## B4AlSbP2As2 [Imm2]
DFT-r2SCAN results
remark: doubtful: the cell and its end members may not have kept one structure
mixing enthalpy with respect to Imm2 B4AlP3As2 and Imm2 B4AlSb3As2: 27.52 meV per atom